First-principles data

crystal	space group	system	method	atomic volume [Å3/atom]
Ag2 Al1	No. 12	-	PET-MAD-S 1.6 (machine-learned potential)	17
Ge2 Hf1 O8 Pb1	No. 35	-	PET-MAD-S 1.6 (machine-learned potential)	11
Mo3 S2 Se6 Ti1	No. 156	-	rVV10	21
Cu5 Sc1	No. 216	-	LDA	12
Ti5Ta	P-62m	-	OFR2	17
Cd2 Hg2 Mg1 Te5	No. 160	under biaxial strain of +1% in the (0001) plane	GGA-PBEsol	35
Ba2HgO2Br2	C2/m	+2.4% uniaxial strain along [001]	r²SCAN	27
Au1 Bi1 Cs1 Rb1	No. 40	-	r²SCAN	42